- Hf2WTiO8 (Cmm2), -3.6% uniaxial strain along [001], other dimensions held: DFT (PBEsol) DOS within ~0.4 eV of EF 0.372 states/eV per atom, near-EF spin polarization 38.69 %, highest spin moment of any atom 0.879 μB, strain energy 21.67 meV per atom, stress along the uniaxial loading direction (positive for tension) -15.92 GPa
- Al2S2Te (I4_1md): HSE06@PBE calculated min. direct gap 3.682 eV